Computed values

Hg₂Th (space group P6₃/mmc, #194) by DFT (r2SCAN) => net spin moment 0.00 μB per atom
ClF3 (space group Imm2) by r2SCAN+rVV10 => net spin moment 0.00 μB per atom
sodium hydroxide (NaOH) (space group P2₁3, #198) by r2SCAN+rVV10 => net spin moment 0.00 μB per atom
BeO₆Sr₂Te (space group Fm-3m, #225) by DFT (r2SCAN) => net spin moment 0.00 μB per atom
MnSe (space group Pa-3) by DFT (r2SCAN) => net spin moment 0.00 μB per atom
FeMnO₄Zn (space group C2/c, #15) by r2SCAN+U (remark: the magnetic order is undecided) => net spin moment 0.14 μB per atom
Cu4FeS12 (space group P2/m) by DFT-PBE => net spin moment 0.00 μB per atom
NbNiZr (space group Pnma, #62) by DFT (r2SCAN) => net spin moment 0.00 μB per atom
Sb2O3 (space group R-3m) by DFT-PBE => net spin moment 0.00 μB per atom
Eu₂H₆Ru (space group Fm-3m, #225) by DFT (r2SCAN) => net spin moment 1.56 μB per atom
Cr(OH)₂F·H₂O (space group P2₁, #4) by r2SCAN+U+rVV10 (remark: the magnetic order is undecided) => net spin moment 0.33 μB per atom
(C₄H₄N₂)(I₂) (space group P-1, #2) by r2SCAN+D4 => net spin moment 0.00 μB per atom
Fe₄O₇SrTl (space group R3m, #160) by DFT (r2SCAN) => net spin moment 0.00 μB per atom
CeF₆Zn (space group Fm-3m, #225) by r2SCAN+U => net spin moment 0.00 μB per atom
K2BaSnSe4 (space group I-42d) by DFT-PBE => net spin moment 0.00 μB per atom
CoCrGe (space group P-62m, #189) by DFT-PBE => net spin moment 0.33 μB per atom
Ti3Cu2P4 (space group P-3m1) by DFT (r2SCAN) => net spin moment 0.00 μB per atom
KF3 (space group I4/mcm) by r2SCAN+rVV10 => net spin moment 0.00 μB per atom
CaOs3P3 (space group Fmmm) by r2SCAN+rVV10 => net spin moment 0.00 μB per atom
Co₉Lu₂Pt₇ (space group I4/mmm, #139) by DFT-PBEsol (remark: the magnetic order is undecided) => net spin moment 0.90 μB per atom
Ca5La2C (space group P63/mmc) by DFT-PBE => net spin moment 0.00 μB per atom
BaBiIO₂ (space group Cmcm, #63) by r2SCAN+rVV10 => net spin moment 0.00 μB per atom
La₂Mn₂O₁₀Sr₅ (space group Pm, #6) by r2SCAN+U => net spin moment 0.00 μB per atom
CsSrCl3 (space group Cmcm) by DFT (r2SCAN) => net spin moment 0.00 μB per atom
MoO₆Sr₂Ta (space group I4/m, #87) by r2SCAN+rVV10 => net spin moment 0.00 μB per atom
Cl₇Co₂W (space group Pm, #6) by r2SCAN+U (remark: the magnetic order is undecided) => net spin moment 0.60 μB per atom
CaMn2F6 (space group Immm) by DFT (r2SCAN) => net spin moment 0.00 μB per atom
tricesium hexafluoroaluminate (Cs₃AlF₆) (space group Fm-3m, #225) by DFT-PBE => net spin moment 0.00 μB per atom
CrCs₂S₃ (space group C2/m, #12) by DFT (r2SCAN) => net spin moment 0.00 μB per atom
C₆GdRh (space group P6/mmm, #191) by DFT (r2SCAN) (remark: the magnetic order is undecided) => net spin moment 0.88 μB per atom
F₅MoPd (space group Amm2, #38) by r2SCAN+U => net spin moment 0.00 μB per atom
PbB6 (space group Pm-3m) by DFT (r2SCAN) => net spin moment 0.00 μB per atom